DFT results

1. amorphous InGaZnO4 (cooled at 3 K/ps), In atom (bonded to 6 O; 2.91 Å from the defect) at interstitial H (charge -1; as a hydroxyl; nearest metals Ga at 2.4 Å, In at 2.7 Å, Ga at 2.7 Å, In at 2.9 Å and Ga at 3.2 Å): HSE06 on r2SCAN geometries (remark: such values missed their lab check, which had only other elements; a learned potential made the glass; it may ionize in a larger cell; metals trap two of the electrons, and in HSE06 such forms are almost never as stable as charge +1) ¹¹⁵In NMR quadrupolar coupling parameter C_Q 171 MHz